Simulation summary

Ba$_{11}$C$_{2}$N$_{10}$ in P4$_{2}$/mnm by r2SCAN -> electron density-of-states effective mass 0.64 m0, effective conduction band density of states (300 K) 1.3e+19 cm⁻³, ΔE to next CB 0.12 eV, hole effective mass 3.7 m0, density of states effective mass of holes 5.9 m0, N$_{V}$ (300 K) 3.6e+20 cm⁻³
GeO$_{3}$Ti in I4/m by r2SCAN+U+rVV10 -> electron density-of-states effective mass 1.2 m0, effective conduction band density of states (300 K) 3.4e+19 cm⁻³, ΔE to next CB 0.53 eV, hole effective mass 1.2 m0, density of states effective mass of holes 1.2 m0, N$_{V}$ (300 K) 3.3e+19 cm⁻³
orthorhombic perovskite MgO$_{3}$Ti by r2SCAN -> electron density-of-states effective mass 1.6 m0, effective conduction band density of states (300 K) 5e+19 cm⁻³, ΔE to next CB 0.00 eV, hole effective mass 1.0 m0, density of states effective mass of holes 1.3 m0, N$_{V}$ (300 K) 3.9e+19 cm⁻³
CaLaH5 in I41md by r2SCAN -> electron density-of-states effective mass 0.89 m0, effective conduction band density of states (300 K) 2.1e+19 cm⁻³, ΔE to next CB 2.07 eV, hole effective mass 0.46 m0, density of states effective mass of holes 0.46 m0, N$_{V}$ (300 K) 7.9e+18 cm⁻³